Crystal	Symmetry	System	Theory	Remark	Highest-frequency Γ mode without LO–TO splitting [1/cm]
ordered In<sub>0.75</sub>Al<sub>0.25</sub>P<sub>0.5</sub>Sb<sub>0.5</sub>	P3m1, no. 156	-	r²SCAN	without LO-TO splitting	413
ordered In<sub>0.8</sub>Al<sub>0.2</sub>P<sub>0.8</sub>As<sub>0.2</sub>	Imm2, no. 44	+1.5% (010) biaxial strain	r²SCAN	without LO-TO splitting	387
ordered ZnS<sub>0.5</sub>Se<sub>0.5</sub>	P-4m2, no. 115	-	GGA-PBEsol	without LO-TO splitting	315
YGaP2	P-4m2	-	GGA-PBEsol	without LO-TO splitting	335
In2 N1 Ti2	R-3m, no. 166	-	GGA-PBEsol	without LO-TO splitting	591
Al1 As4 In2 Sc1	R3m, no. 160	lattice fixed to that of In<sub>2</sub>GaAlAs<sub>4</sub>	GGA-PBEsol	without LO-TO splitting	369
Y2Sc2Sn2N	I4/mmm	-	PET-OMat-S (machine-learned potential)	without LO-TO splitting	417
La6Al2O	Fm-3m	+0.75% uniaxial strain along [110]	HISS	without LO-TO splitting	308